Simulation summary

Compound, Symmetry, System, Functional, Result
ScTaN2, R3m, -, PBEsol, density of states within about 0.2 eV of the Fermi energy 0.062 states/eV per atom
Pd4AuIn, C2/m, -, PBEsol, density of states within about 0.2 eV of the Fermi energy 0.478 states/eV per atom; isotropic shear modulus μ (Hill approximation) 51.19 GPa; Hill Young's modulus EH 140.2 GPa; isotropic Poisson ratio (VRH) 0.369; longitudinal acoustic velocity (polycrystalline average) 4.353 km/s; polycrystalline transverse sound velocity 1.981 km/s
AlB3P2As2, P3m1, -1% biaxial strain in the (0001) plane, MN15-L, density of states within about 0.2 eV of the Fermi energy 0.147 states/eV per atom
tetragonal Ni2CuIn, P4/mmm, -, HSEsol, density of states within about 0.2 eV of the Fermi energy 0.238 states/eV per atom; average band velocity magnitude at EF 6.631 10⁵ m/s
rhombohedral Ba2PdLi, R3m, -, PBEsol, density of states within about 0.2 eV of the Fermi energy 0.984 states/eV per atom; average band velocity magnitude at EF 2.660 10⁵ m/s
MgPt2Al, I4/mmm, on the lattice of MgPt2In, optB88-vdW, density of states within about 0.2 eV of the Fermi energy 0.264 states/eV per atom; average band velocity magnitude at EF 9.574 10⁵ m/s
cubic MnRhPtZn, F-43m, -, PBEsol, density of states within about 0.2 eV of the Fermi energy 0.532 states/eV per atom; average band velocity magnitude at EF 2.563 10⁵ m/s; spin polarisation in the vicinity of the Fermi level 70.74 %; isotropic shear modulus μ (Hill approximation) 84.06 GPa; Hill Young's modulus EH 221.8 GPa; C11 265.9 GPa
trigonal SrMoAsO6, P312, -, r2SCAN, density of states within about 0.2 eV of the Fermi energy 0.292 states/eV per atom
monoclinic InAl2, C2/m, -, PBEsol, density of states within about 0.2 eV of the Fermi energy 0.441 states/eV per atom; average band velocity magnitude at EF 11.46 10⁵ m/s; isotropic shear modulus μ (Hill approximation) 11.42 GPa; Hill Young's modulus EH 32.20 GPa; isotropic Poisson ratio (VRH) 0.410; longitudinal acoustic velocity (polycrystalline average) 3.939 km/s
cubic Ca3Sn, Pm-3m, -, LDA, density of states within about 0.2 eV of the Fermi energy 0.644 states/eV per atom
trigonal ordered Si0.5Ge0.25Sn0.25, P3m1, at 1 GPa, PBEsol, density of states within about 0.2 eV of the Fermi energy 0.155 states/eV per atom; average band velocity magnitude at EF 3.931 10⁵ m/s
WTi2MoC4, R3m, -, PBEsol, density of states within about 0.2 eV of the Fermi energy 0.350 states/eV per atom; isotropic shear modulus μ (Hill approximation) 195.2 GPa; Hill Young's modulus EH 486.5 GPa; C11 591.7 GPa; C12 159.0 GPa; C13 207.8 GPa
WRuCo2, P4/mmm, -, BEEF-vdW, density of states within about 0.2 eV of the Fermi energy 0.880 states/eV per atom; average band velocity magnitude at EF 2.957 10⁵ m/s; isotropic shear modulus μ (Hill approximation) 155.4 GPa; Hill Young's modulus EH 392.5 GPa; C11 420.2 GPa; C12 241.6 GPa
tetragonal Sc2SiSe, P4/mmm, -, MS2, density of states within about 0.2 eV of the Fermi energy 0.223 states/eV per atom; average band velocity magnitude at EF 4.846 10⁵ m/s
Ta4Mo, I4/m, -, mBEEF, density of states within about 0.2 eV of the Fermi energy 1.066 states/eV per atom
trigonal ordered ZrS1.5Te0.5, P3m1, on the lattice of Sn2S3Te, LDA, density of states within about 0.2 eV of the Fermi energy 0.258 states/eV per atom
Ti2CuGe, P4/mmm, -0.5% biaxial strain in the (001) plane, r2SCAN+rVV10+SOC, density of states within about 0.2 eV of the Fermi energy 0.916 states/eV per atom; average band velocity magnitude at EF 2.755 10⁵ m/s; strain energy 0.233 meV per atom; mean biaxial stress (tension positive) -0.598 GPa
cubic Hf3Rh, Fm-3m, on the lattice of Nb3Rh, LDA, density of states within about 0.2 eV of the Fermi energy 1.027 states/eV per atom; average band velocity magnitude at EF 4.509 10⁵ m/s
orthorhombic La4NiIn3, Pmm2, -, HSE06, density of states within about 0.2 eV of the Fermi energy 0.618 states/eV per atom
cubic VZn3, Pm-3m, -, rSCAN, density of states within about 0.2 eV of the Fermi energy 0.457 states/eV per atom; average band velocity magnitude at EF 3.918 10⁵ m/s
tetragonal Mg5Ti3, I4/mmm, -, AM05, density of states within about 0.2 eV of the Fermi energy 1.278 states/eV per atom
ScV5, Cmmm, -, MVS, density of states within about 0.2 eV of the Fermi energy 1.510 states/eV per atom
trigonal Ba2SrZn2, P-3m1, -, LDA, density of states within about 0.2 eV of the Fermi energy 1.031 states/eV per atom
CuNi4Zn5, P4/mmm, -, PBEsol, density of states within about 0.2 eV of the Fermi energy 0.335 states/eV per atom; isotropic shear modulus μ (Hill approximation) 65.72 GPa; Hill Young's modulus EH 173.9 GPa; C11 245.7 GPa; C12 97.74 GPa; C13 150.6 GPa
tetragonal ordered RhGa0.25Al0.75, P4/mmm, -, PBEsol, density of states within about 0.2 eV of the Fermi energy 0.324 states/eV per atom; isotropic shear modulus μ (Hill approximation) 101.1 GPa; Hill Young's modulus EH 261.9 GPa; C11 357.1 GPa; C12 127.9 GPa; C13 158.7 GPa
TaAg2Cu3, P4mm, at 8 GPa, PBEsol, density of states within about 0.2 eV of the Fermi energy 0.493 states/eV per atom
MnFe7, Fm-3m, on the lattice of MnNi7, r2SCAN, density of states within about 0.2 eV of the Fermi energy 0.740 states/eV per atom; spin polarisation in the vicinity of the Fermi level -62.57 %; largest atomic spin magnetic moment 3.194 μB
orthorhombic Mo3B4, Immm, -, PBEsol, density of states within about 0.2 eV of the Fermi energy 0.434 states/eV per atom; isotropic shear modulus μ (Hill approximation) 192.3 GPa; Hill Young's modulus EH 482.1 GPa; isotropic Poisson ratio (VRH) 0.253; longitudinal acoustic velocity (polycrystalline average) 8.387 km/s; polycrystalline transverse sound velocity 4.820 km/s
cubic TiNbVW, F-43m, -, PBEsol, density of states within about 0.2 eV of the Fermi energy 1.631 states/eV per atom; average band velocity magnitude at EF 3.917 10⁵ m/s
Nb3Ta2Mo2, R-3m, on the lattice of Nb3W2Mo2, r2SCAN, density of states within about 0.2 eV of the Fermi energy 0.874 states/eV per atom
monoclinic Pt2CuAl5, Pm, -, LDA, density of states within about 0.2 eV of the Fermi energy 0.284 states/eV per atom
trigonal CoNi2Si6, P-3m1, -, TM, density of states within about 0.2 eV of the Fermi energy 0.156 states/eV per atom